Computed values

Within PBE, unrelaxed, Rb2CuNiF6 [C2] is found to have a PBE average altermagnetic splitting of 0.027 eV, a PBE maximum altermagnetic splitting ΔE_max of 0.17 eV and a largest on-site moment m_max in GGA-PBE of 1.51 μB.

Within PBE, unrelaxed, BaCr₂H₄O [I4mm, #107] is found to have a PBE average altermagnetic splitting of 0.296 eV, a PBE maximum altermagnetic splitting ΔE_max of 1.30 eV, a PBE current spin polarization along the optimal direction of 65 % and a largest on-site moment m_max in GGA-PBE of 2.25 μB.

FeVO₄ [I4₁md, #109] was studied in PBE, unrelaxed, where its PBE average altermagnetic splitting equals 0.153 eV, its PBE maximum altermagnetic splitting ΔE_max equals 0.77 eV and its largest on-site moment m_max in GGA-PBE equals 3.43 μB.